DFT results

Task: estimate the VASP (PBEsol) result for dissolved hydrogen in molybdenum containing 1000 parts per million scandium at 150 °C.
Answer: migration barrier 0.112 eV, trap's binding energy 0.278 eV and log10 of the apparent D in m²/s -9.489

Q: What does DFT (PBE) give for hydrogen in rhodium with 10 ppm of iridium at +1 GPa and 135°C (remark: positive pressure is hydrostatic tension)?
A: The migration barrier is 0.472 eV and the trap's binding energy is -0.0124 eV.